Computed values

Task: estimate the transition-state theory on HSE06-D3(BJ)//r²SCAN+rVV10 result for the reaction O-H* + Ru(EtCp)(dmpd) → O-Ru(EtCp)* + Hdmpd (Ru(EtCp)(dmpd) = (2,4-dimethylpentadienyl)(ethylcyclopentadienyl)ruthenium) at a full inhibitor layer of (dimethylamino)trimethylsilane (bound by SiMe3(NMe2) + H* → SiC3H9* + C2H7N; 2.8 per nm²), less one molecule per cell, on amorphous SiO2 with 4.1 OH/nm² (lateral cell area 1.45 nm², under 10 Pa of gas) (remark: not checked against measurements; one patch of a glass that a learned potential made; the slab has a lower form; with estimated vibrations).
Answer: Ea for desorption of the gaseous product (Arrhenius, 250 °C) 0.94 eV and lg(k_des/s⁻¹) for gaseous product desorption, T = 250 °C 10.6